DFT results

the reaction AlH2Cl* → AlH2* + Cl* on Al-terminated D023-ZrAl3(110); harmonic transition-state theory on r2SCAN+rVV10//rev-vdW-DF2 (remark: the same calculation in rev-vdW-DF2 missed its lab check on barriers); log10 k_fwd (s⁻¹) at 200 °C: 8.5; log10 k_fwd (s⁻¹) at 300 °C: 9.3; log10 k_fwd (s⁻¹) at 400 °C: 9.8; log10(k_rev/s⁻¹) at 300 °C, per site at unit coverages: 10.7; log10 of the reactive sticking coefficient at 300 °C: 0.0
oxygen interstitial close to the amorphous Al2O3/amorphous In3GaZn2O8 interface, 2.2 Å from interface 1 inside amorphous Al2O3, coordinated by 1 Al + 1 In + 1 O in the +2 charge state and by 2 Al + 1 In in the -2 state; TASK (remark: one site in one model; the defect moves or rebonds away from this site; not converged with the cell's size; its depth differs with its charge; the same calculation in HSE06 missed its lab check); -1/-2 CTL referenced to the VBM of amorphous In3GaZn2O8: 1.24 eV
hydroxylated wurtzite ZnO(0001), with 5.6 bridging OH per nm², reaction O-H* + O-Zn(OH)* → (O)2Zn* + H2O (condensation; following O-H* + ZnMe2 → O-ZnMe* + CH4 and then O-ZnMe* + H2O → O-Zn(OH)* + CH4; the grafted Zn is bonded to one O and one OH of the surface), 1.08 nm² cell; r2SCAN+rVV10 (remark: the polar slab has an unscreened field); zero-point correction to the activation barrier: 0.01 eV
OH-terminated α-cristobalite SiO2(101) with 4.9 OH nm⁻² as single silanols, reaction O-SiH2(NEt2)* + NH3 → O-SiH(NH2)(NEt2)* + H2 (co-reactant's ligand exchange; following O-H* + SiH2(NEt2)2 → O-SiH2(NEt2)* + HNEt2; the grafted Si is bonded to one O of the surface), simulation cell of area 1.63 nm²; RPBE//r2SCAN+rVV10 (remark: not checked against measurements); reactant E_ad (negative for exothermic adsorption): -0.35 eV; reaction energy from separated reactants to separated products: -0.47 eV; energy of the adsorbed products relative to the separated reactants, prior to desorption: -0.46 eV; ΔE_des (gaseous product): -0.01 eV
Mg-doped SiGe (F-43m, 7.3×10²⁰ cm⁻³, 3.12% of Ge sites substituted), atomically ordered alloy, neutral dopants on a regular lattice, r2SCAN cell of the dopant-free crystal, SOC off; TASK on r2SCAN geometries (remark: not checked against measurements); theoretical band gap E_g of the undoped host: 1.105 eV
single S atom inserted into amorphous WSi2, ensemble average over cells, no zero-point contribution; RPBE on rescaled r2SCAN geometries (remark: not checked against measurements; for H in metallic glasses such barriers are mostly above the measured ones; a learned potential made the glass); energy barrier to permeation per permeating atom measured from gas-phase S2 (S = 1): 2.66 eV
pristine In0.5Ga0.5As (110) facet, Cl atom (bonded to In of the surface) of reacted Cl2 (split into Cl (on In) and Cl (on As)), areal coverage of 0.69 per square nanometer; HSE06 ΔSCF on r2SCAN+rVV10 geometries (remark: its lab check passed, but had no case like this; the alloy is an ordered stand-in; other products may be lower); BE(Cl 2p3/2) relative to E_vac of the surface prior to adsorption (single-line experimental calibration): 202.44 eV
diffusion of the pair of substitutional Cu and a vacancy on Ru sites along the Σ9 (221)[1-10] symmetric tilt grain boundary in CsCl-type RuAl; r²SCAN (remark: not checked against measurements); ΔE_seg (reference: same defect in bulk RuAl, negative = segregation favored): -0.76 eV